First-principles data

With r2SCAN+rVV10, we obtain for Ag1 Gd1 S2 (I41md) a formation energy of -1.52 eV/atom.
With r²SCAN, we obtain for Li3 O3 Rh1 (Cm) a density of 4.62 g/cm³, an energy above competing phases of 23 meV/atom and a cohesive energy of 4.31 eV/atom.
Calculations on Cu1 F1 La1 Sb1 (P4/nmm) with r²SCAN yield a density of 7.24 g/cm³, an energy above competing phases of 53 meV/atom, a cohesive energy of 4.80 eV/atom and a states at Fermi level of 0.05 per eV per atom.
Calculations on Ba1 Cu2 P4 (I4/mmm) with r²SCAN yield a volume of 19.0 Å³/atom.
Calculations on Pt3Pb2Se2 (R-3m) with r²SCAN yield a volume of 22.6 Å³/atom.
With r2SCAN+rVV10, we obtain for CsTe4 (P21/c) a density of 5.27 g/cm³, an energy above competing phases of 0 meV/atom and a cohesive energy of 2.64 eV/atom.
Calculations on Ba2 Br1 Li1 O2 (P3m1) with r2SCAN+rVV10 yield a volume of 24.3 Å³/atom.
Calculations on Gd1 Ni1 P1 (I41md) with r²SCAN yield a largest atomic moment of 7.09 μB, a magnetisation of 1.63 T, a size of the spin polarisation at Fermi level of 30 % and a lead of parallel spins over the best other order of 13 meV per magnetic atom.